Task: estimate the r2SCAN result for TlPrF4 [Pnma].
Answer: shear modulus 23 GPa and Young's modulus 61 GPa

Task: estimate the r²SCAN+U result for Mo9O26 [P2/c].
Answer: shear modulus 50 GPa and Young's modulus 128 GPa

Q: What does r²SCAN+rVV10 give for Ca4LaCu4O8Cl2 [I4/mmm]?
A: The shear modulus is 55 GPa and the Young's modulus is 139 GPa.

Q: What does r2SCAN give for Sc2Ni2In [P4/mbm]?
A: The shear modulus is 46 GPa and the Young's modulus is 121 GPa.

Task: estimate the r²SCAN+rVV10 result for Mg2CdTeSe2 [Pmn21].
Answer: shear modulus 16 GPa and Young's modulus 42 GPa

Q: What does r2SCAN give for NaTa7Nb2C9 [P2/m]?
A: The shear modulus is 185 GPa and the Young's modulus is 449 GPa.

Task: estimate the r²SCAN+rVV10 result for ordered Na0.5Li0.5AcOTe [Pccm].
Answer: shear modulus 31 GPa and Young's modulus 78 GPa

Q: What does r²SCAN+rVV10 give for barium orthothiosilicate [Pnma]?
A: The shear modulus is 19 GPa and the Young's modulus is 49 GPa.

Task: estimate the r2SCAN result for Pd5PtSnSi2 [P212121].
Answer: shear modulus 37 GPa and Young's modulus 103 GPa

Task: estimate the r2SCAN result for CsBa11Th4Au24Zn8 [Cmmm].
Answer: shear modulus 16 GPa and Young's modulus 43 GPa

Q: What does r2SCAN give for Ba2LaCu2TaO9 [P4/mmm]?
A: The shear modulus is 96 GPa and the Young's modulus is 239 GPa.

Q: What does r2SCAN give for Pd3Sb [Pm-3m]?
A: The shear modulus is 34 GPa and the Young's modulus is 96 GPa.

Task: estimate the r2SCAN result for neodymium(III) arsenate [P21/c].
Answer: shear modulus 53 GPa and Young's modulus 139 GPa

Q: What does PBEsol give for Li2PtAl2 [R-3m]?
A: The shear modulus is 57 GPa and the Young's modulus is 141 GPa.

Q: What does r2SCAN give for HfRuIrIn [F-43m]?
A: The shear modulus is 112 GPa and the Young's modulus is 285 GPa.

Task: estimate the LDA result for Zn6Sc5N9 [R-3m].
Answer: shear modulus 112 GPa and Young's modulus 282 GPa

Task: estimate the PBEsol result for ordered Rb0.5Na0.5DyO2 [P63/mmc].
Answer: shear modulus 42 GPa and Young's modulus 108 GPa

Task: estimate the r2SCAN result for K3IrO5 [P1].
Answer: shear modulus 14 GPa and Young's modulus 36 GPa

Q: What does r2SCAN give for Sr6Te2O13 [P1]?
A: The shear modulus is 36 GPa and the Young's modulus is 94 GPa.

Task: estimate the r2SCAN result for CoPt4 [I4/mmm].
Answer: shear modulus 83 GPa and Young's modulus 224 GPa

Q: What does r²SCAN+U give for Y2Cu2O5 [Pm]?
A: The shear modulus is 48 GPa and the Young's modulus is 125 GPa.

Q: What does r²SCAN+U give for LuWO5 [C2/c]?
A: The shear modulus is 18 GPa and the Young's modulus is 43 GPa.

Task: estimate the r2SCAN result for TiTa3C4 [Pm-3m].
Answer: shear modulus 235 GPa and Young's modulus 568 GPa

Q: What does r2SCAN give for Sc2CuAu [Fm-3m]?
A: The shear modulus is 44 GPa and the Young's modulus is 115 GPa.

Q: What does r2SCAN give for Ba29MoO32 [Cmmm]?
A: The shear modulus is 32 GPa and the Young's modulus is 82 GPa.

Task: estimate the r²SCAN+rVV10 result for AcSCl [Pnma].
Answer: shear modulus 19 GPa and Young's modulus 52 GPa

Q: What does r²SCAN+rVV10 give for Cs2S4O13 [P-1]?
A: The shear modulus is 9 GPa and the Young's modulus is 22 GPa.

Q: What does r²SCAN+rVV10 give for ZnAlSbTe [Cc]?
A: The shear modulus is 27 GPa and the Young's modulus is 70 GPa.

Q: What does r²SCAN+U give for scheelite-type lead(II) molybdate?
A: The shear modulus is 26 GPa and the Young's modulus is 70 GPa.
Measurements on PbMoO4 (I41/a) find a shear modulus of 24.5 GPa (wulfenite, single crystal, 298 K, isotropic average) and a Young's modulus of 66 GPa.

Q: What does PBEsol give for Zr8AuAl2Pb4N4 [Pm]?
A: The shear modulus is 39 GPa and the Young's modulus is 104 GPa.

Task: estimate the r2SCAN result for CoHfN2 [P3m1].
Answer: shear modulus 89 GPa and Young's modulus 232 GPa

Task: estimate the r2SCAN result for ZrNb2N4 [P63/mmc].
Answer: shear modulus 175 GPa and Young's modulus 438 GPa